According to PBEsol, orthorhombic Bi$_{2}$FeCoO$_{8}$ (Cmmm, orthorhombic) (under 3 GPa) (remark: doubtful) has a volume per atom of 11.3 A^3/atom.

At the r2SCAN level, monoclinic ordered Mg$_{2}$Cd$_{0.5}$Hg$_{0.5}$CuSe$_{4}$ (Pm, monoclinic) shows a volume per atom of 25.3 A^3/atom.

At the HSE06 level, cubic Co$_{3}$Ru$_{5}$ (Im$\bar{3}$m, cubic) shows a N(E) within ~0.2 eV of E$_{F}$ of 0.617 states/eV per atom, a degree of spin polarisation around E$_{F}$ of -32.01 % and a largest local magnetic moment (spin contribution) of 2.388 μ_B.

According to RPA@r2SCAN, NiAu2 (Cmcm) has an energy relative to the I4/mmm ordering of 42.01 meV per atom.